{"formula": "α-aluminum oxide", "case": "Au_i defect, charge 0, spin 1/2, about C1 symmetry, nucleus: Au with 3 O at 2.13 to 2.23 Å and 4 Al at 2.28 to 2.41 Å, part of the defect and with the most spin", "xc": "hybrid DFT (HSE06)", "remark": "this charge is never the stable one", "net spin on the atom (in its Voronoi cell) [electrons]": 0.239, "net s spin on the atom (in its PAW sphere) [electrons]": 0.261, "net p spin on the atom (in its PAW sphere) [electrons]": -0.007, "net d spin on the atom (in its PAW sphere) [electrons]": -0.007}
{"formula": "zinc-blende SiGe", "sg": "F-43m, no. 216", "case": "Re_Si defect, an ordered alloy, charge 0, spin 1/2, about D2d symmetry, nucleus: Si with 4 Ge at 2.40 to 2.41 Å, 3.93 Å from the atom with the most spin, mean of 8 alike", "xc": "r2SCAN on HSE06 geometries", "net spin on the atom (in its Voronoi cell) [electrons]": 0.021}
{"formula": "baddeleyite-type hafnia", "case": "(C_O–Sc_Hf) defect complex, charge +2, spin 1/2, on the O site with 3 Hf at a mean 2.08 Å, about C1 symmetry, nucleus: Sc with 6 O at 2.04 to 2.24 Å and 1 C at 2.65 Å, part of the defect, 2.65 Å from the atom with the most spin", "xc": "DD-PBE0 on HSE06 geometries", "net spin on the atom (in its Voronoi cell) [electrons]": 0.002}
{"formula": "ZrSiO4", "sg": "I41/amd", "case": "F on O's site next to P on Si's site, charge +1, spin 1/2, about Cs symmetry, nucleus: F with 2 Zr at 2.09 to 2.23 Å and 1 O at 2.40 Å, part of the defect, 2.65 Å from the atom with the most spin", "xc": "PBEsol on HSE06 geometries", "remark": "this charge is never the stable one", "net spin on the atom (in its Voronoi cell) [electrons]": 0.001}
{"formula": "rutile stannic oxide", "case": "(Nb_Sn–Zn_Sn) defect complex, charge 0, spin 1/2, about Cs symmetry, nucleus: Sn with 6 O at 2.00 to 2.17 Å, 2.17 Å from the atom with the most spin", "xc": "r2SCAN on HSE06 geometries", "net spin on the atom (in its Voronoi cell) [electrons]": -0.007}
{"formula": "4H-silicon carbide", "case": "Ta_Si defect, 4H polytype, charge 0, spin 1/2, on the quasi-cubic site of Si, about C1 symmetry, nucleus: Ta with 5 C at 2.02 to 2.92 Å, part of the defect and with the most spin", "xc": "r2SCAN on HSE06 geometries", "remark": "not fully relaxed", "net spin on the atom (in its Voronoi cell) [electrons]": 0.577}
{"formula": "zinc-blende InP", "sg": "F-43m", "case": "Si on In's site next to a vacancy of P, charge +1, spin 1/2, about Cs symmetry, nucleus: P with 1 Si at 2.28 Å and 3 In at 2.61 to 2.62 Å, 2.28 Å from the atom with the most spin, mean of 3 alike", "xc": "DD-PBE0 on HSE06 geometries", "net spin on the atom (in its Voronoi cell) [electrons]": 0.059}
{"formula": "monoclinic ZrO2", "sg": "P21/c", "case": "Cl on O's site next to Hf on Zr's site, charge 0, spin 1/2, on the O site with 3 Zr at a mean 2.09 Å, about C1 symmetry, nucleus: Zr with 7 O at 2.06 to 2.30 Å, 3.3 Å from the atom with the most spin", "xc": "hybrid DFT (HSE06)", "net spin on the atom (in its Voronoi cell) [electrons]": 0.019, "net s spin on the atom (in its PAW sphere) [electrons]": 0.001, "net d spin on the atom (in its PAW sphere) [electrons]": 0.013}
{"formula": "c-silicon", "case": "(Sn_Si–Cu_i) defect complex, charge 0, spin 1/2, about C2v symmetry, nucleus: Si with 4 Si at 2.36 to 2.38 Å and 1 Cu at 2.77 Å, 2.77 Å from the atom with the most spin", "xc": "r2SCAN on HSE06 geometries", "remark": "probably depends on the cell's size", "net spin on the atom (in its Voronoi cell) [electrons]": 0.013}
{"formula": "β-silicon nitride", "sg": "P63/m, no. 176", "case": "Hg_Si defect, charge 0, spin 1, about Cs symmetry, nucleus: Hg with 4 N at 2.04 to 2.16 Å, part of the defect, 2.16 Å from the atom with the most spin", "xc": "DD-PBE0 on HSE06 geometries", "net spin on the atom (in its Voronoi cell) [electrons]": 0.119}
{"formula": "hafnium orthosilicate (HfSiO4)", "sg": "I41/amd, no. 141", "case": "(F_O–P_Si) defect complex, charge -1, spin 1/2, about C1 symmetry, nucleus: F with 2 Hf at 2.06 to 2.21 Å and 1 O at 2.36 Å, part of the defect, 2.65 Å from the atom with the most spin", "xc": "r2SCAN on HSE06 geometries", "remark": "this charge is never the stable one", "net spin on the atom (in its Voronoi cell) [electrons]": 0.030}
{"formula": "A-type lanthana", "case": "Sb_La defect, charge -1, spin 1/2, about Cs symmetry, nucleus: La with 7 O at 2.34 to 2.77 Å, 4.03 Å from the atom with the most spin, mean of 2 alike", "xc": "DD-PBE0 on HSE06 geometries", "remark": "this charge is never the stable one", "net spin on the atom (in its Voronoi cell) [electrons]": 0.007}
{"formula": "wurtzite AlN", "sg": "P63mc", "case": "Mo on Al's site, charge -1, spin 2, about C1 symmetry, nucleus: Mo with 4 N at 2.11 to 2.18 Å, part of the defect and with the most spin", "xc": "hybrid DFT (HSE06)", "net spin on the atom (in its Voronoi cell) [electrons]": 2.869, "net s spin on the atom (in its PAW sphere) [electrons]": 0.013, "net p spin on the atom (in its PAW sphere) [electrons]": 0.028, "net d spin on the atom (in its PAW sphere) [electrons]": 2.261, "net f spin on the atom (in its PAW sphere) [electrons]": 0.001}
{"formula": "HfZrO4", "sg": "Pc", "case": "F on O's site next to La on Hf's site, polar orthorhombic phase, Hf and Zr in alternate (001) planes, charge -1, spin 1/2, on the O site with 1 Hf and 2 Zr at a mean 2.11 Å, about C1 symmetry, nucleus: Zr with 6 O at 2.10 to 2.40 Å and 1 F at 2.16 Å, with the most spin", "xc": "DD-PBE0 on HSE06 geometries", "net spin on the atom (in its Voronoi cell) [electrons]": 0.413}
{"formula": "cubic gallium(III) arsenide", "case": "(O_As–Te_As) defect complex, charge +1, spin 1/2, about C1 symmetry, nucleus: Ga with 4 As at 2.45 Å, 4.05 Å from the atom with the most spin, the higher in isotropic coupling's size of 2 such", "xc": "DD-PBE0 on HSE06 geometries", "remark": "this charge is never the stable one", "net spin on the atom (in its Voronoi cell) [electrons]": 0.023}
{"formula": "cubic gallium(III) phosphide", "case": "Si_P defect, charge 0, spin 1/2, about Cs symmetry, nucleus: Ga with 3 P at 2.35 to 2.39 Å and 1 Si at 2.37 Å, 2.37 Å from the atom with the most spin, mean of 2 alike", "xc": "r2SCAN on HSE06 geometries", "remark": "probably depends on the cell's size; sensitive to the k-mesh", "net spin on the atom (in its Voronoi cell) [electrons]": 0.013}